DFT results

## Sr2(CN2)Cl2 (space group C2/m)
r²SCAN+rVV10 results
formation energy: -1.9 eV atom⁻¹

## Co2 Li4 O10 Si3 (space group C2/c, monoclinic)
r²SCAN+U results
formation energy: -2.5 eV atom⁻¹

## ordered K0.5Li0.5Te (space group C2, monoclinic)
r²SCAN+rVV10 results
formation energy: -0.9 eV atom⁻¹

## O24 Ti1 V15 (space group P1, triclinic)
r²SCAN+U results
formation energy: -2.6 eV atom⁻¹

## In1 Pd1 Sm1 (space group P-62m, hexagonal)
r2SCAN meta-GGA results
formation energy: -0.9 eV atom⁻¹

## chalcopyrite AuInTe2
r²SCAN+rVV10 results
formation energy: -0.2 eV atom⁻¹

## SF4 (space group P212121)
r²SCAN+rVV10 results
formation energy: -1.8 eV atom⁻¹

## Mo1 N1 Sc1 (space group P4/nmm, tetragonal)
r2SCAN meta-GGA results
formation energy: -1.3 eV atom⁻¹

## Ca24 Mg7 O32 Sn1 (space group Fmmm, orthorhombic)
r²SCAN0 results
formation energy: -3.0 eV atom⁻¹

## In2 Sb1 Te3 (space group Immm, orthorhombic)
r²SCAN+rVV10 results
formation energy: -0.3 eV atom⁻¹

## Ag8 Al7 Au1 Cd16 O32 (space group C2, monoclinic)
r2SCAN meta-GGA results
formation energy: -1.5 eV atom⁻¹

## Ir3 Ru4 (space group P63/mmc, hexagonal), no spin
r2SCAN meta-GGA results
formation energy: 0.0 eV atom⁻¹

## Ag1 As1 O3 (space group P-1, triclinic)
r2SCAN meta-GGA results
formation energy: -0.9 eV atom⁻¹

## Mg2 Pd3 Y3 (space group Cmcm, orthorhombic)
r2SCAN meta-GGA results
formation energy: -0.7 eV atom⁻¹

## As1 K2 P2 (space group Fddd, orthorhombic)
optB86b-vdW results
formation energy: -0.5 eV atom⁻¹

## As2 Ni1 Zr2 (space group P63/mmc, hexagonal)
r²SCAN+rVV10 results
formation energy: -1.2 eV atom⁻¹